transition-state theory on rev-vdW-DF2//r2SCAN+rVV10 gives the reaction C8H17S* → C8H17* + S* at a full inhibitor layer of 1-octanethiol (bound by OctSH → C8H17S* + ½ H2; 5.7 per nm²) on bare Ru(0001) (1.57 nm² cell) (remark: r2SCAN+rVV10 missed its lab check on layers' densities and losses; with estimated vibrations) an Arrhenius parameter Ea for the forward rate constant at 250 °C of 0.66 eV, a decadic logarithm of the rate constant for the forward step in s⁻¹ at 250 °C of 6.9 and a log10(forward TOF / s⁻¹) at 250 °C, without the back reaction of 6.9. transition-state theory on r2SCAN+rVV10 predicts that the reaction O-[C3H9Si]* + Cu(dmap)2 → O-Cu(dmap)* + [C3H9Si]dmap (Cu(dmap)2 = bis(1-dimethylamino-2-propoxo)copper) at a full inhibitor layer of (dimethylamino)trimethylsilane (bound by SiMe3(NMe2) + H* → SiC3H9* + C2H7N; 2.8 per nm²) on a-SiO2 slab with 4.1 surface OH per nm² (1.45 nm² cell, gas at 10 Pa) (remark: not checked against measurements; an unconfirmed saddle; crowded by its periodic images; one patch of a glass that a learned potential made; the slab has a lower form; with estimated vibrations) has a log10 of the net turnover frequency in s⁻¹ at 150 °C, neglecting competing reactions of -26.8, a log10 of the net turnover frequency in s⁻¹ at 250 °C, neglecting competing reactions of -22.7 and a log10 of the net turnover frequency in s⁻¹ at 350 °C, neglecting competing reactions of -19.9. rev-vdW-DF2//r2SCAN+rVV10 gives the reaction O-H* + Hf(NMe2)4 → O-Hf(NMe2)3* + HNMe2 (Hf(NMe2)4 = tetrakis(dimethylamido)hafnium) at a full inhibitor layer of benzotriazole (bound by benzotriazole + OH* → C6H4N3* + H2O; 4.2 per nm²) on a-HfO2 slab with 6.7 surface OH per nm² (1.19 nm² cell) (remark: not checked against measurements; a surface atom is drawn up, over an unknown barrier; one patch of a glass that a learned potential made) a reaction energy from the separated reactants to the adsorbed products of 1.39 eV and a ΔE_rxn (separated reactants → separated products) of 1.39 eV. r2SCAN+rVV10 predicts that the reaction Mo(cht)(CO)3 → C10H7MoO3* + H* (by C-H scission; Mo(cht)(CO)3 = tricarbonyl(cycloheptatriene)molybdenum) at a full inhibitor layer of ethanol (bound by EtOH → C2H5O* + ½ H2; 6.7 per nm²), less one molecule per cell, on bare W(110) surface (1.48 nm² cell) (remark: an unconfirmed saddle; the inhibitors move aside, over an unknown barrier; the reference layer relaxed to a lower form) has a C–H distance between the reacting atoms in the transition state of 1.54 Å, a H–W distance between the reacting atoms in the transition state of 1.82 Å and a C–W distance between the reacting atoms in the transition state of 2.20 Å. transition-state theory on rev-vdW-DF2//r2SCAN+rVV10 predicts that tris(cyclopentadienyl)lanthanum adsorbed on clean TiN (100) facet (1.16 nm² cell) (remark: not checked against measurements) has an Arrhenius Ea for molecular desorption at 250 °C of 0.91 eV, a log10 of the rate coefficient for molecular desorption in s⁻¹ at 150 °C of 7.6, a log10 of the rate coefficient for molecular desorption in s⁻¹ at 250 °C of 9.7, a log10 of the rate coefficient for molecular desorption in s⁻¹ at 350 °C of 11.1 and a log10 of the rate coefficient for molecular desorption in s⁻¹ at 450 °C of 12.1. transition-state theory on rev-vdW-DF2//r2SCAN+rVV10 gives the reaction HfCl4 → HfCl4* (between the inhibitors) at a full inhibitor layer of p-toluidine (bound by toluidine → C7H8N* + ½ H2; 4.0 per nm²), less one molecule per cell, on bare Cu(111) surface (1.48 nm² cell, gas at 10 Pa) (remark: not checked against measurements; from a constrained structure, not a true saddle; the inhibitors move aside, over an unknown barrier; the top may be a constrained point on the way into the layer; with estimated vibrations) a log10 of the net turnover frequency in s⁻¹ at 150 °C, neglecting competing reactions of -3.4, a log10 of the net turnover frequency in s⁻¹ at 250 °C, neglecting competing reactions of -2.7 and a log10 of the net turnover frequency in s⁻¹ at 350 °C, neglecting competing reactions of -2.2. r2SCAN+rVV10 predicts that the reaction HfCp(NMe2)3 → C11H22HfN3* + H* (by C-H scission; HfCp(NMe2)3 = (cyclopentadienyl)tris(dimethylamido)hafnium) on bare Pt(111) surface (1.07 nm² cell) (remark: its electronic state is in doubt) has a q_Bader of the reacting C atom at the transition state of 0.28 e and a q_Bader of the reacting H atom at the transition state of 0.07 e.